{"formula": "Zn7Se6Te", "sg": "R3m", "xc": "DFT (r2SCAN)", "volumetric mass density [g/cm^3]": 5.338, "average distance from each atom to its closest neighbor [Å]": 2.462, "lattice parameter a [Å]": 4.053, "c lattice constant [Å]": 69.47, "average distance from the Zn site to its 4 nearest neighbors [Å]": 2.483}
{"formula": "MgLaZn2In", "sg": "F222", "case": "F222 order", "xc": "MACE-MPA-0 (machine-learned potential)", "atomic volume [A^3/atom]": 22.9}
{"formula": "MgHg7S4Se4", "sg": "P3m1", "xc": "vdW-DF-cx", "computed energy band gap [eV]": 0.00}
{"formula": "Pd7Ge", "sg": "Fm-3m", "case": "+2.4% biaxial strain in the (001) plane", "xc": "GFN1-xTB (tight binding)", "atomic volume [A^3/atom]": 15.4}
{"formula": "CaLaGa4", "sg": "F-43m", "case": "on the lattice of CaLaAl4", "xc": "mBEEF", "computed energy band gap [eV]": 0.00}
{"formula": "MnCu3Zn4", "sg": "P4/mmm", "xc": "optPBE-vdW", "net spin moment [Bohr magnetons per atom]": 0.32}
{"formula": "CO2", "sg": "Pbcn", "case": "-1.5% biaxial strain in the (100) plane", "xc": "rVV10", "hole eff. mass (directional harmonic avg.) [m_e]": 2.840, "strain energy per atom [meV per atom]": 0.407, "average of the two in-plane principal stresses (tension taken as positive) [GPa]": -0.319}
{"formula": "Si4AsN3O2", "sg": "Cc", "case": "P1 order with 31% unlike pairs", "xc": "HSE12", "computed energy band gap [eV]": 4.52}
{"formula": "MnCoAl2", "sg": "P4/mmm", "case": "on the lattice of MnCoZn2", "xc": "DFT (r2SCAN)", "computed energy band gap [eV]": 0.00}
{"formula": "Pb4SSeTe2", "sg": "Imma", "case": "Imma order with 62% unlike pairs", "xc": "AK13", "computed energy band gap [eV]": 1.14}
{"formula": "In2TaNbO8", "sg": "P2", "xc": "DFT (LDA)", "hole eff. mass (directional harmonic avg.) [m_e]": 1.908}
{"formula": "VCo5Cu2", "sg": "I4/mmm", "xc": "DFT (r2SCAN)", "remark": "doubtful", "net spin moment [Bohr magnetons per atom]": 0.79}
{"formula": "La2MnZnAs2S2", "sg": "P-4m2", "case": "+1% biaxial strain in the (100) plane, other dimensions held", "xc": "DFT (r2SCAN)", "largest atomic spin magnetic moment [μB]": 4.057}
{"formula": "Zr4GaSiC2", "sg": "P-6m2", "case": "+2.4% biaxial strain in the (10-10) plane", "xc": "DFT-PBEsol", "electronic DOS in a window of about ±0.2 eV centered on the Fermi energy [states/eV per atom]": 0.360, "strain energy per atom [meV per atom]": 16.46, "average of the two in-plane principal stresses (tension taken as positive) [GPa]": 6.635}
{"formula": "RuCo2CuAl4", "sg": "I4/mmm", "case": "+1.5% biaxial strain in the (001) plane", "xc": "MS-PBEl", "computed energy band gap [eV]": 0.00}
{"formula": "Zr8V", "sg": "I4/mmm", "xc": "MACE-MPA-0 (machine-learned potential)", "remark": "without LO-TO splitting", "highest optical phonon frequency at Γ [cm⁻¹]": 127}
{"formula": "Ni3AuZn", "sg": "C2/c", "xc": "PET-OMat-S (machine-learned potential)", "E_form [eV/atom]": -0.06}
{"formula": "TiMnAs", "sg": "P-62m", "case": "spins 120° order", "xc": "DFT (LDA)", "net spin moment [Bohr magnetons per atom]": 0.00}
{"formula": "Hf3Ti2In3", "sg": "Immm", "xc": "DFT-PBEsol", "remark": "without LO-TO splitting", "highest optical phonon frequency at Γ [cm⁻¹]": 240}
{"formula": "HfNbPtS6", "sg": "P3m1", "case": "-4.5% biaxial strain in the (0001) plane, other dimensions held", "xc": "r2SCAN+D3(BJ)", "average distance from each atom to its closest neighbor [Å]": 2.430, "shortest center-to-vertex distance in the Nb coordination polyhedron [Å]": 2.465, "distance from Nb to its farthest first-shell neighbor [Å]": 2.465}
{"formula": "PbAg2GeO4", "sg": "I222", "case": "at 8 GPa", "xc": "vdW-DF-C09", "hole eff. mass (directional harmonic avg.) [m_e]": 0.807}
{"formula": "TiMnCoSn", "sg": "F-43m", "xc": "PET-OMat-S (machine-learned potential)", "bulk modulus B0 [GPa]": 161}
{"formula": "WC-type VC", "xc": "TPSS", "net spin moment [Bohr magnetons per atom]": 0.32}
{"formula": "Nb4Al3", "sg": "I4/mmm", "case": "+1.5% biaxial strain in the (001) plane", "xc": "DFT (r2SCAN)", "lattice parameter a [Å]": 3.482, "c lattice constant [Å]": 20.43, "volumetric mass density [g/cm^3]": 6.066, "average distance from each atom to its closest neighbor [Å]": 2.821, "shortest center-to-vertex distance in the Nb coordination polyhedron [Å]": 2.798, "distance from Nb to its farthest first-shell neighbor [Å]": 3.482}
{"formula": "TaMoWReSe8", "sg": "Pmm2", "xc": "rVV10", "electronic DOS in a window of about ±0.4 eV centered on the Fermi energy [states/eV per atom]": 0.470}
{"formula": "V2SnO6", "sg": "P-31m", "case": "spins alternating (0001) planes", "xc": "DFT (LDA)", "electronic DOS in a window of about ±0.4 eV centered on the Fermi energy [states/eV per atom]": 0.503, "largest atomic spin magnetic moment [μB]": 0.667}
{"formula": "RuCu6Pd2", "sg": "Immm", "xc": "DFT (r2SCAN)", "remark": "doubtful", "electronic DOS in a window of about ±0.2 eV centered on the Fermi energy [states/eV per atom]": 0.522}
{"formula": "Hf8Si", "sg": "I4/mmm", "xc": "HSE12", "atomic volume [A^3/atom]": 21.5}
{"formula": "Ti3Fe2Pd", "sg": "P4/mmm", "xc": "SG4", "C33 [GPa]": 296.6, "C44 [GPa]": 67.63, "isotropic Poisson ratio (VRH)": 0.323, "longitudinal wave speed cL in a polycrystal [km/s]": 6.268, "vt (polycrystal) [km/s]": 3.208, "elastic Debye temperature θD [K]": 450.9}
{"formula": "URuB4", "sg": "Cmmm", "case": "+2% uniaxial strain along [001]", "xc": "MACE-MPA-0 (machine-learned potential)", "atomic volume [A^3/atom]": 10.2}
{"formula": "Y2Pt3PdSn2", "sg": "P3m1", "case": "on the lattice of Y2Pt3PdGa2", "xc": "PET-OMAD-S (machine-learned potential)", "C44 [GPa]": 71.52, "isotropic Poisson ratio (VRH)": 0.351, "longitudinal wave speed cL in a polycrystal [km/s]": 4.667, "vt (polycrystal) [km/s]": 2.237, "elastic Debye temperature θD [K]": 284.5}
{"formula": "Ag9Li", "sg": "Pmmm", "xc": "r2SCAN+SOC", "remark": "doubtful: the k-mesh, or the interpolation on it, may be too coarse", "electronic DOS in a window of about ±0.2 eV centered on the Fermi energy [states/eV per atom]": 0.266}